DFT results

crystal & symmetry & theory & remark & result \\
\hline
ilmenite-type ZnSnO3 & R-3 & HSE06 (on a learned potential's structures, which DFT didn't relax again where its forces were small, with any size correction from that potential's own relaxations, and in HSE06's lattice) & here with no correction for the supercell's size & O vacancy migration barrier along the lowest-energy path (HSE06) 0.99 eV \\
As$_2$Ni$_2$O$_8$Sr(0001) & R-3, rhombohedral & r2SCAN+U & perhaps lowered by a distortion & specific surface energy 1.25 J/m^2 \\